Computed values

r2SCAN predicts that monoclinic RhCuSe4 (P21/c, no. 14) has a K0 of 91 GPa. r2SCAN+rVV10 predicts that orthorhombic Sc3SbTe2 (Immm, no. 71) has a K0 of 69 GPa.